When ScTa6Nb2 (P-3m1) is calculated with PET-OMat-S (machine-learned potential), the volume is 18.8 Å³ per atom.
When Zn3Se2Te (I-4m2) (+3% uniaxial strain along [100], other dimensions held) is calculated with WC+SOC, the theoretical smallest direct gap is 0.487 eV.
When PdAg (Fd-3m) is calculated with r2SCAN, the theoretical band gap is 0.00 eV.
When Ti2PtNiCu2Al2 (P-4m2) is calculated with HSE06 (remark: without LO-TO splitting), the highest zone-center phonon frequency is 332 cm⁻¹.
When FePt3Ni8 (P2/m) ((100) biaxial strain, ε = -3%) is calculated with PBEsol+DMFT, the largest lasting moment of a d shell in the paramagnet is 2.565 μB and the largest instantaneous moment of a d shell is 2.796 μB.
When CsHI2 (I4/mcm) (-1% axial strain in the [100] direction) is calculated with r2SCAN, the volume is 42.8 Å³ per atom.
We ran v2-sregTM on Si7C (Pm) (at 2.5 GPa) and found that its theoretical band gap is 0.00 eV.
We ran r2SCAN on K4NiPdSe4 (C2/m) (remark: doubtful) and found that its hole mass (harmonic mean over directions) is 2.697 m_e.